Calculated properties

| Crystal | Case | Method | Remark | O 1s core ionization energy (relative to the vacuum level of the surface with no adsorbate, calibrated using one experimental peak) [eV] | O 1s core-level shift with respect to the substrate line [eV] | Final-state term of ΔE_B(O 1s) relative to the substrate peak [eV] |
|---|---|---|---|---|---|---|
| hydroxylated monoclinic HfO2(-111), with 2.3 terminal OH and 2.3 bridging OH per nm² | O atom (in C5CrO5; bonded to C, and to Hf of the surface; one of 2 alike) of the adsorbed product of the step Cr(CO)6 → Cr(CO)5* + CO, coverage 0.76 per nm² | r²SCAN ΔSCF on r²SCAN+rVV10 geometries | its lab check passed, but had no case like this; the product may have lower forms; less sure, as electrons probably drifted into a level that the hole pulls down | 538.55 | 3.34 | 0.60 |